Simulation summary

Task: estimate the GGA-PBEsol result for Ga on C's site in 3C-SiC (F-43m) (charge +1, 2 unpaired electrons) (remark: rough, as its electronic state depends on the k-points; sensitive to a small gap between the defect's levels).
Answer: Ga self-force constant along the softest principal axis 13.8 eV/Å², middle eigenvalue of the on-site force-constant matrix of Ga 13.8 eV/Å² and Ga self-force constant along the stiffest principal axis 21.9 eV/Å²